Crystal & Space group & Theory & Bulk modulus B [GPa] \\
\hline
YInO3 & No. 161 & DFT (PBEsol) & 150 \\
HfNbSi & No. 62 & MACE-MPA-0 (machine-learned potential) & 169 \\
Ti2V3Mo3 & No. 25 & PET-OMat-S (machine-learned potential) & 175 \\
chalcopyrite ZnSnAs2 & No. 122 & PBE+D3 & 60 \\